Computed values

Pt-Sn compound PtSn4 [P3_121, #152]; BEEF-vdW; average DOS within approximately ±0.4 eV of the Fermi level: 0.424 states/eV per atom